Task: estimate the DFT (PBEsol) result for WCrN2 (P-3m1) (on the lattice of WMoN2).
Answer: net magnetization 0.3 μ_B/atom